Computed values

## Ruddlesden-Popper Sr₂MoO₄
DFT (r2SCAN) results
plasma frequency anisotropy ω_p,mid/ω_p,max along the principal axes: 0.13
solar absorption efficiency of a flat surface: 66 %
luminous transmittance in daylight (10 nm film): 80 %
negative of the ratio of the real to the imaginary part of the permittivity at 633 nm: 0.00
reflectivity R(λ = 633 nm): 26 %
avg. imaginary dielectric constant from band-to-band transitions (800–2500 nm): 2.1

## orthorhombic Al₂GeO₅ [Imm2, no. 44]
DFT (r2SCAN) results
volume: 9.7 Å3/atom

## hexagonal Hf₂Ta₂C₂AsP [P-6m2, no. 187]
DFT-PBEsol results
volume: 14.2 Å3/atom

## monoclinic LaAsO [C2/m, no. 12]
DFT (r2SCAN) results
net magnetization: 0.00 μ_B/atom

## monoclinic TiSnF₆ [Cc, no. 9]
DD-r2SCANH with spin-orbit coupling results
calculated energy band gap: 6.07 eV

## tetragonal HgInAlSe₄ [I-4, no. 82]
Boltzmann equation in r2SCAN+rVV10 results
fraction of the phonon thermal conductivity carried by interband tunneling at 300 K (r2SCAN BTE): 3.44 %
highest-to-lowest directional ratio of lattice thermal conductivity κ_l at 300 K obtained by solving the BTE with r2SCAN force constants: 1.04
lowest principal lattice thermal conductivity at 300 K from the phonon Boltzmann equation with r2SCAN force constants: 1.70 W/(m K)
mean ratio of phonon line width to phonon frequency at 300 K (DFT-BTE, r2SCAN): 2.03 %
orientation-averaged phonon thermal conductivity at 300 K from r²SCAN Boltzmann transport calculations: 1.75 W/(m K)

## monoclinic VWO₄ [P2/c, no. 13], double counting: following, bands: r2scan, kelvin: 600, wavelength: 633
r2SCAN+DMFT at 600 K with no U on the anions results
band gap in the paramagnetic state (DMFT optics): 1.5 eV
reflectivity at 633 nm (DMFT): 22 %
DMFT absorption coefficient at 633 nm: 4.4 per μm
photon energy at which an insulator's DMFT absorption coefficient reaches 5 μm⁻¹: 2.0 eV
solar-weighted absorptance of the 200-nm-thick insulator film from dynamical mean-field theory: 41 %

## tetragonal LiLuMg₁₈Se₁₆S₄(100) slab [P4/mmm, no. 123]
r2SCAN+rVV10 results
surface energy per unit area: 0.58 J m-2

## Sc4MgB6 [Cmmm]
DFT (r2SCAN) results
modulus of elasticity in shear: 114 GPa
Young's modulus of elasticity: 258 GPa

## Ta3WOs [I4mm], (105) surface
DFT (r2SCAN) results
surface energy per unit area: 3.01 J m-2

## monoclinic Cu₂BC₄NI₂ [C2, no. 5]
r2SCAN+rVV10 results
net magnetization: 0.00 μ_B/atom

## orthorhombic Mg₂InGa₄(011) slab [Imm2, no. 44]
DFT (r2SCAN) results
surface energy per unit area: 0.74 J m-2